Calculated properties

a-HfO<sub>2</sub> slab with 6.7 surface OH per nm², reaction Hf(NMe2)4 → HfC8H24N4(H)* (in which the surface's O-H bond parts, with what it took from the surface in brackets; Hf(NMe2)4 = tetrakis(dimethylamido)hafnium) at a full inhibitor layer of butanoic acid (bound by nPrCOOH + OH* → C4H7O2* + H2O; 5.0 per nm²), 1.19 nm² cell, gas at 10 Pa; transition-state theory on HSE06-D3(BJ)//r2SCAN+rVV10 (remark: not checked against measurements; a higher saddle may lie on the way; a product has no bond to the surface, and might desorb; a surface atom is drawn up, over an unknown barrier; an unconfirmed saddle; one patch of a glass that a learned potential made; the product can fall back, so it assumes a further step that takes 1 s; with estimated vibrations); log10 of the net rate per site in s⁻¹, ignoring competing reactions (150 °C): -54.2; log10 of the net rate per site in s⁻¹, ignoring competing reactions (250 °C): -47.8; log10 of the net rate per site in s⁻¹, ignoring competing reactions (350 °C): -43.5
a-SiO<sub>2</sub> slab with 4.1 surface OH per nm², reaction AlHMe2 → AlC2H6* + H* (AlHMe2 = hydridodimethylaluminium), 1.45 nm² cell, gas at 10 Pa; transition-state theory on ωB97M-V//r2SCAN+rVV10 (remark: r2SCAN+rVV10 missed its lab check on sticking probabilities; one patch of a glass that a learned potential made; the slab has a lower form; with estimated vibrations); log10 of the net rate per site in s⁻¹, ignoring competing reactions (150 °C): -0.2; log10 of the net rate per site in s⁻¹, ignoring competing reactions (250 °C): -0.1; log10 of the net rate per site in s⁻¹, ignoring competing reactions (350 °C): -0.3; log10 of the net rate per site in s⁻¹, ignoring competing reactions (450 °C): -0.5
bare Ru(0001), reaction RuO4 → RuO3* + O* at a full inhibitor layer of diethyl sulfide (bound by Et2S → C2H5S* + C2H5*; 2.5 per nm²), less one molecule per cell,, 1.57 nm² cell, gas at 10 Pa; transition-state theory on r2SCAN+rVV10 (remark: not checked against measurements; a structure isn't fully relaxed; from a constrained structure, not a true saddle; the inhibitors move aside, over an unknown barrier; the product can fall back, so it assumes a further step that takes 1 s; with estimated vibrations); log10 of the net rate per site in s⁻¹, ignoring competing reactions (150 °C): 3.6; log10 of the net rate per site in s⁻¹, ignoring competing reactions (250 °C): 3.0; log10 of the net rate per site in s⁻¹, ignoring competing reactions (350 °C): 2.7
W(110) (clean surface), reaction MoCl5 → MoCl4* + Cl* at a full inhibitor layer of phenol (bound by phenol → C6H5O* + ½ H2; 2.7 per nm²), 1.48 nm² cell, gas at 10 Pa; transition-state theory on optB88-vdW//r2SCAN+rVV10 (remark: not checked against measurements; a higher saddle may lie on the way; other bonds change too; the inhibitors move aside, over an unknown barrier; the product can fall back, so it assumes a further step that takes 1 s; with estimated vibrations); log10 of the net rate per site in s⁻¹, ignoring competing reactions (250 °C): -2.7; log10 of the net rate per site in s⁻¹, ignoring competing reactions (400 °C): -2.7; log10 of the net rate per site in s⁻¹, ignoring competing reactions (550 °C): -4.7
clean TiN(100) surface, reaction MoO2Cl2 → MoO2Cl* + Cl* at a full inhibitor layer of octylphosphonic acid (bound by OctPO3H2 → PC8H18O3* + ½ H2; 5.0 per nm²), less one molecule per cell,, 1.78 nm² cell, gas at 10 Pa; transition-state theory on rev-vdW-DF2//r2SCAN+rVV10 (remark: not checked against measurements; its electronic state is in doubt; no saddle was found; the product can fall back, so it assumes a further step that takes 1 s; the products lie above the transition state; with estimated vibrations); log10 of the net rate per site in s⁻¹, ignoring competing reactions (250 °C): -19.4; log10 of the net rate per site in s⁻¹, ignoring competing reactions (400 °C): -18.2; log10 of the net rate per site in s⁻¹, ignoring competing reactions (550 °C): -17.5
Cu(111) (clean surface), reaction AlEt3 → AlEt2* + Et* (AlEt3 = triethylaluminium) at a full inhibitor layer of butanethiol (bound by BuSH → C4H9S* + ½ H2; 6.1 per nm²), 1.48 nm² cell, gas at 10 Pa; transition-state theory on rev-vdW-DF2//r2SCAN+rVV10 (remark: not checked against measurements; a higher saddle may lie on the way; a surface atom is drawn up, over an unknown barrier; an inhibitor lifts off the surface, over an unknown barrier; from a constrained structure, not a true saddle; includes a rearrangement of the surface; the inhibitors move aside, over an unknown barrier; the product can fall back, so it assumes a further step that takes 1 s; the top may be a constrained point on the way into the layer; with estimated vibrations); log10 of the net rate per site in s⁻¹, ignoring competing reactions (150 °C): -30.9; log10 of the net rate per site in s⁻¹, ignoring competing reactions (250 °C): -27.5; log10 of the net rate per site in s⁻¹, ignoring competing reactions (350 °C): -25.2